DFT results

According to r2SCAN, the Y_Ga defect in GaSb (neutral, Y relaxed off the site, like an interstitial beside a vacancy) has an interatomic distance from Y to each of its 3 nearest Sb among the neighbours of Y and of its original site of 2.95 Å, an Y–Sb stretching force constant for the 3 nearest Sb atoms among the neighbors of Y and of its initial site of 4.7 eV/Å², an interatomic distance from Y to each of its 3 nearest Ga among the neighbours of Y and of its original site of 3.01 Å, an Y–Ga stretching force constant for the 3 nearest Ga atoms among the neighbors of Y and of its initial site of 2.6 eV/Å², a d(Y–Sb) for the 4th–6th nearest Sb atoms among those neighbouring Y or its original site of 3.30 Å and an Y–Sb stretching force constant for the 4th to 6th nearest Sb among the neighbors of Y and of its initial site of 1.3 eV/Å².